Simulation summary

Calculations on Na₂SiSe₃ in No. 36 (-0.5% biaxial strain in the (001) plane) with HSE06 yield an a-axis length of 13.52 Å, a length of lattice vector b of 8.053 Å, a cell length c of 6.102 Å, a ρ of 3.110 g/cm3, an average distance from each atom to its closest neighbor of 2.464 Å and a minimum distance from Na to its nearest neighbors of 2.903 Å.